Calculated properties

According to HSE06 hybrid DFT, the Hf_{Bi} defect in rhombohedral bismuth telluride has a Hf–Te nearest-neighbour bond length for charge +1 of 2.90 Å and a magnitude of the Hf displacement from its lattice site for defect charge +1 of 0.24 Å. At the rev-vdW-DF2 level, an ordered monolayer of the amine C4H11N (R-NH2 → RNH2*, R = butyl) on bare Ta(110) (5.21 molecules per nm², 2 per cell) (remark: this kind of calculation missed its lab check) shows a height of the monolayer's topmost atom above that of the uncoated surface, excluding hydrogen atoms of 7.1 Å. At the DD-r²SCAN level, the (N_{O}–Hᵢ) defect complex in cubic scandium oxide (Ia3̄) (in its lowest form at each charge) (remark: the pair may not be bound; the supercell may bias an open shell's anisotropy; not checked against measurements) shows a P_min (q = +3, E_F at VBM), lowest principal value of the elastic dipole tensor P_ij (P > 0 for expansion) of 5.5 eV, a middle principal elastic dipole moment at charge +3, Fermi level at VBM (sign convention: positive expands the crystal) of 10.9 eV and a largest elastic dipole eigenvalue at charge +3, Fermi energy at the valence-band maximum (positive if the lattice expands) of 17.5 eV. According to r²SCAN+rVV10, a freestanding (111)-oriented HfO₂ thin film 6 cation layers thick, cut from the ferroelectric orthorhombic Pca2_1 phase (polar axis c, 1×2 cell, with 2 × (OH⁻ added on the positive face and H⁺ added on the negative face), doped with 2 Y for Hf and 1 O vacancy per 90 Å² cell, dopants in the outermost cation layer at the polarization's positive face) (remark: not checked against measurements) has an effective coordination number averaged over Y sites of 5.95, an average Y bond length of 2.310 Å, a mean QTAIM charge of Y of 2.27 e, a d_min(Y–Y) of 7.22 Å, a nearest oxygen vacancy–yttrium distance of 3.63 Å and an average change in bond vectors far from the dopants of 0.00 Å. At the r²SCAN with semicore states level, an O atom (bonded to 1 Ga and 3 Zn at 1.82 to 2.10 Å) in amorphous GaZnO_x (Ga/Zn = 1/5) (defect-free, quenched sample 5) (remark: such values missed their lab check; a learned potential made the glass) shows a C_Q(¹⁷O) of 3.66 MHz. At the r²SCAN with half a core hole level, an O atom (neighbours Ga at 1.85 Å (which has 4 O), Ga at 1.86 Å (5 O), Zn at 2.00 Å (4 O); 1.65 Å from the defect) at an O vacancy (charge +2; the missing O was bonded to 2 Ga and 1 Zn; nearest metals Zn at 1.8 Å, Ga at 2.0 Å, Ga at 2.4 Å, Ga at 3.0 Å and Zn at 3.2 Å) in amorphous GaZnO_x (Ga/Zn = 1/1) (1 eV broadening, energy scale calibrated to ZnO's measured peak) (remark: such values missed their lab check; a learned potential made the glass) shows an oxygen K-edge XAS onset (0.25 Mb cross-section threshold) of 532.53 eV, a center of gravity of the O K-edge absorption from 528 to 548 eV of 539.20 eV, a photon energy of the 1st of 3 absorption maxima at the oxygen K edge of 534.4 eV, an energy of the 2nd of 3 peaks in the O K-edge XANES of 536.9 eV and an energy of the 3rd of 3 peaks in the O K-edge XAS spectrum of 539.6 eV. At the r²SCAN ΔSCF on r²SCAN+rVV10 geometries level, a surface Si atom (bonded to 3 Si, and to N of the adsorbate; 1.4 Å below the adsorbate-free surface's top heavy atom) beside reacted Ta(NMe2)5 (split into C8H24FN4Ta (with F from the slab, with no bond to the surface) and C2H6N (on Si)) on Si(100)-(2×1), with one F on each dimer atom (coverage 0.85 per nm²) (remark: its lab check passed, but had no case like this; other products may be lower) shows an initial-state term of ΔE_B(Si 2p3/2) relative to the substrate line of 0.13 eV. According to r2SCAN meta-GGA, an O vacancy near the interface of amorphous Al2O3 on β-Ga2O3(-201) (5.0 Å into the amorphous Al2O3 from interface 1, at a site bonded to 3 Al, Fermi level at the VBM of β-Ga2O3, against O2 molecules) (remark: one site in one model; a lower structure may be missing; not checked against measurements) has a formation energy for a defect charge of +2 of -0.88 eV. At the r²SCAN on r²SCAN+rVV10 geometries level, a free-standing rutile (P42/mnm) GeO₂(101) slab with 6 cation layers (2×1 cell, with 6 H2O taken up on each face per 46 Å² cell) (remark: the same calculation in r2SCAN+rVV10 missed its lab check) shows a γ_surf (mean of both faces, relative to the crystal and free H2O at 0 K) of -0.84 J/m^2 and an adsorption energy per H₂O relative to the bare film (negative if favorable) of -1.268 eV. According to G0W0@ωB97X-D3(BJ)//ωB97X-D3(BJ), gaseous SbFBr (name: bromofluoroantimony) (remark: not checked against measurements) has a vertical ionization energy from occupied level 13 (counted from the HOMO, degenerate levels as one) of 18.7 eV, a vertical ionization energy from occupied level 14 (counted from the HOMO, degenerate levels as one) of 24.4 eV and a vertical ionization energy from occupied level 15 (counted from the HOMO, degenerate levels as one) of 35.7 eV. At the r2SCAN meta-GGA level, an O atom (bonded to 2 Ga and 1 Zn; 3.23 Å from the defect) at an O vacancy (charge +2; the missing O was bonded to 3 Ga; nearest metals Ga at 1.7 Å, Ga at 2.4 Å, Ga at 2.7 Å, Ga at 2.9 Å and Ga at 3.2 Å) in amorphous GaZnO_x (Ga/Zn = 5/1) (remark: not checked against measurements; a learned potential made the glass; without the cell's charged background, about 0.2 eV higher per unit of positive charge; with the core hole its sign may differ) shows a ΔE_B(O 1s, initial state) with respect to the pristine-film O average of 0.08 eV and an initial-state O 1s core-level binding energy shift relative to the same atom in the defect-free structure of -0.02 eV. According to HSE06 hybrid DFT, Ge on La's site next to N on O's site in hexagonal La2O3 (P-3m1) (charge +1, spin 1/2, on the O site with 4 La at a mean 2.39 Å, about C1 symmetry, nucleus: La with 7 O at 2.34 to 2.88 Å and 1 N at 3.04 Å, 3.04 Å from the atom with the most spin) (remark: this charge is never the stable one) has a local spin population from Voronoi analysis of -0.004 electrons and an integrated d spin density inside the atomic PAW sphere of -0.002 electrons.